We ran HSE on Ca$_{3}$Al$_{2}$O$_{6}$ (No. 139) (remark: without LO-TO splitting) and found that its top optical phonon is 787 cm-1.

When YAlO$_{2}$S (No. 99) is calculated with DSH, the calculated band gap is 5.4 eV.

When ZnCd5S4Te2 (P1) is calculated with HSE (remark: without LO-TO splitting), the top optical phonon is 285 cm-1.

We ran GGA-PBEsol on MoTaW$_{4}$ (No. 65) and found that its density of states within about 0.2 eV of the Fermi level is 0.400 states/eV per atom, its shear modulus (Hill average) is 139.2 GPa, its Young's modulus (Hill average) is 361.3 GPa, its Poisson's ratio (Hill average) is 0.297, its longitudinal speed of sound in a polycrystal is 5.233 km/s and its transverse speed of sound in a polycrystal is 2.811 km/s.